We ran r²SCAN on MnFe14Ge [Cmmm] and found that its bulk modulus is 152 GPa. When tetragonal GaTaAs [P4/nmm, tetragonal] is calculated with GGA-PBEsol, the bulk modulus is 157 GPa. When rhombohedral Sr4H2O3 [R-3m, rhombohedral] is calculated with r²SCAN, the bulk modulus is 69 GPa. When orthorhombic InMg4LiO6 [Cmmm, orthorhombic] is calculated with r2SCAN+rVV10, the bulk modulus is 162 GPa. We ran r²SCAN on cubic Al2Ac [Fd-3m, cubic] and found that its bulk modulus is 63 GPa. We ran r²SCAN on Lu17Al15O48 [P-1] and found that its bulk modulus is 216 GPa. We ran r2SCAN+rVV10 on monoclinic CsTeO3F [P21/c, monoclinic] and found that its bulk modulus is 27 GPa. We ran GGA-PBEsol on monoclinic NiCoSi2 [P21, monoclinic] and found that its bulk modulus is 226 GPa. We ran r²SCAN on tetragonal SnLa2O [P4/nmm, tetragonal] and found that its bulk modulus is 68 GPa. We ran r2SCAN+rVV10 on tetragonal ordered K0.5Na0.5TlTe2 [P4/mcc, tetragonal] and found that its bulk modulus is 23 GPa. When triclinic Al12Ga [P-1, triclinic] is calculated with r²SCAN, the bulk modulus is 90 GPa. When rhombohedral Cd2YbCa2As2Se2 [R-3m, rhombohedral] is calculated with r²SCAN, the bulk modulus is 54 GPa.